DFT results

| Formula | Space group | System | Method | Result | experimental value |
|---|---|---|---|---|---|
| Co-Ni compound CoNi | R3̄m | - | r²SCAN+rVV10 | total magnetic moment per atom 1.25 Bohr magnetons per atom | Co0.5Ni0.5 (alloy, fcc, Fm-3m): saturation moment per atom 1.173 μB (298 K) |
| beta-silicon nitride | P6₃/m | +2.25% shear, axes [0001] and [11̄00] | DFT-r2SCAN | average nearest-neighbor distance 1.731 Å; shortest N nearest-neighbour distance 1.730 Å; distance from nitrogen to the furthest atom in its first coordination sphere 1.739 Å | - |
| ZrIrAuIn | F-43m | - | DFT-HSE06 | lowest zone-centre optic mode frequency (negative when imaginary) 31.34 cm^-1 | - |
| tungsten mononitride (WN) | Pnma | - | DFT-r2SCAN | lowest zone-centre optic mode frequency (negative when imaginary) 117.6 cm^-1 | - |